Simulation summary

At the r2SCAN level, the neutral phosphorus self-interstitial in monoclinic InB4P5 (Cm) (supercell size: 30 atoms, reference: pure elements) shows a formation energy of 3.87 eV.

At the r2SCAN level, a neutral zinc-site vacancy in tetragonal ZnCd2SeTe2 (I-4m2) (supercell size: 30 atoms, reference: pure elements) shows a formation energy of 2.90 eV.

According to r2SCAN, neutral cobalt on the platinum site in tetragonal Al4Ni2PtCo (I4/mmm) (supercell size: 32 atoms, reference: pure elements) has a formation energy of 0.79 eV.

According to r2SCAN+D3(BJ)-ATM, a neutral tellurium-site vacancy (site 3 of 5) in triclinic Sn2Hf3Se5Te5 (P1) (supercell size: 30 atoms, reference: pure elements) (remark: doubtful: it includes the strain energy of another functional's geometry) has a formation energy of 2.40 eV.

According to PET-OMat-S (machine-learned potential), neutral calcium on the yttrium site in monoclinic YCa2SrSe4 (P2/m) (supercell size: 32 atoms, reference: pure elements) has a formation energy of -0.63 eV.

At the SevenNet-l3i5 (machine-learned potential) level, neutral aluminum on the nickel site in D019 trinickel aluminide (Ni-rich environment, 24 atoms per supercell) shows a formation energy of 1.04 eV.

At the PBEsol level, neutral ruthenium on the aluminum site (next to 6 Al and 8 Ru) in orthorhombic Al4PdRu3 (Pmmm) (supercell size: 32 atoms, reference: pure elements) shows a formation energy of 2.57 eV.

According to HSE06, a neutral platinum-site vacancy (next to 2 Hf and 10 Pt) in tetragonal Pt8Hf (I4/mmm) (Pt-rich environment, 27 atoms per supercell) (remark: doubtful: it includes the strain energy of another functional's geometry) has a formation energy of 1.20 eV.

At the PBEsol level, a neutral sulfur-site vacancy (site 3 of 3) in hexagonal AlCdLa3S7 (P63) (supercell size: 24 atoms, reference: pure elements) shows a formation energy of 3.49 eV.

At the PBEsol level, a neutral Ga-on-In antisite in InGa3N4 (Pmm2) (32-atom cell, from the pure elements) shows a formation energy of -1.26 eV.

At the HSE06 level, a neutral P-on-As antisite (site 1 of 4) in Ga7P3As4 (Imm2) (28-atom cell, from the pure elements) (remark: doubtful: it includes the strain energy of another functional's geometry) shows a formation energy of -0.08 eV.

According to PBEsol, a neutral palladium-site vacancy (next to 4 Mn and 8 Pd) in tetragonal AlPd6Mn (P4/mmm) (supercell size: 32 atoms, reference: pure elements) has a formation energy of 1.91 eV.

According to r2SCAN-L, a neutral Ir vacancy (site 1 of 2) in Mg2Ir3Zn3 (Amm2) (24-atom cell, from the pure elements) (remark: doubtful: it includes the strain energy of another functional's geometry) has a formation energy of 0.93 eV.

According to PBEsol, a neutral germanium-site vacancy in cubic AlV6Ge (Pm-3) (supercell size: 32 atoms, reference: pure elements) has a formation energy of 4.72 eV.

According to LDA, the neutral lithium interstitial in trigonal MnSrCs2Br6 (P-3m1) (supercell size: 30 atoms, reference: pure elements) (remark: doubtful: it includes the strain energy of another functional's geometry) has a formation energy of -0.01 eV.

At the r2SCAN+SOC level, a neutral gold-site vacancy (site 2 of 5) in tetragonal In3CuAu12 (P4/mmm) (supercell size: 32 atoms, reference: pure elements) (remark: doubtful: it includes the strain energy of another functional's geometry) shows a formation energy of 0.21 eV.

At the PBEsol level, a neutral oxygen-site vacancy in tetragonal BiSO (I4/mmm) (supercell size: 30 atoms, reference: pure elements) shows a formation energy of 3.29 eV.

According to LDA, a neutral oxygen-site vacancy (site 4 of 7) in monoclinic Zn4Cd2MgO7 (Cm) (supercell size: 42 atoms, reference: pure elements) (remark: doubtful: it includes the strain energy of another functional's geometry) has a formation energy of 3.92 eV.

At the r2SCAN-L level, the neutral strontium self-interstitial in tetragonal Al4Ag3AuSr2 (P-4m2) (supercell size: 30 atoms, reference: pure elements) (remark: doubtful: it includes the strain energy of another functional's geometry) shows a formation energy of 2.92 eV.

At the PBEsol level, neutral zirconium on the aluminum site in trigonal Al3Cu2PdZr3 (P31m) (supercell size: 27 atoms, reference: pure elements) shows a formation energy of 2.04 eV.

At the PBEsol level, a neutral Ge vacancy (site 3 of 4) in Sn3Ge4C (P3m1) (32-atom cell, from the pure elements) shows a formation energy of 1.11 eV.

At the PET-OMat-S (machine-learned potential) level, a neutral tellurium-site vacancy in cubic Cr2ZnTe4 (Fd-3m) (supercell size: 28 atoms, reference: pure elements) shows a formation energy of 2.22 eV.

According to SevenNet-0+D3(BJ) (machine-learned potential), a neutral Cs vacancy in CsRbMg2Sb2 (P4mm) (24-atom cell, from the pure elements) has a formation energy of 1.45 eV.

At the PET-MAD-S 1.6 (machine-learned potential) level, a neutral aluminum-site vacancy (site 2 of 2) in tetragonal Al2CuPt2Ru (P-4m2) (supercell size: 24 atoms, reference: pure elements) shows a formation energy of 3.39 eV.